DFT results

Compound  Space group  System  Method  Remark  Equilibrium activation energy for diffusion by the V vacancy mechanism, relative to its most stable site (V-rich limit) [eV]  Activation energy for V-vacancy-mediated diffusion at equilibrium under N-rich conditions, referenced to the most stable site [eV]
V2N  P-31m  dissolved K, rich limits set by the pure elements or spontaneous vacancies, ignoring other compounds  DFT (r2SCAN)  this method missed its lab check  4.44  2.80